Simulation summary

formula	system	method	remark	BE(Si 2p3/2) relative to E_vac of the surface prior to adsorption (single-line experimental calibration) [eV]	Si 2p3/2 binding energy shift relative to the substrate peak [eV]
bare Si(111), with adatoms and rest atoms (2×2)	surface Si atom (bonded to 2 Si, and to O of the adsorbate; 0.3 Å above the adsorbate-free surface's top heavy atom) beside reacted MoO2Cl2 (split into ClMoO2 (on Si) and Cl (on Si)), 0.65 nm⁻² coverage	PBEsol ΔSCF on r²SCAN+rVV10 geometries	its lab check passed, but had no case like this; the real surface's full reconstruction is left out; other products may be lower; less sure, as electrons probably drifted into a level that the hole pulls down	104.93	0.70